DFT results

At the r²SCAN+rVV10 shifted to the HSE06 gap level, K5AgI4 in I4/mmm shows an ordinary refractive index at 589 nm of 2.18 and a c-axis refractive index at 589 nm of 1.97.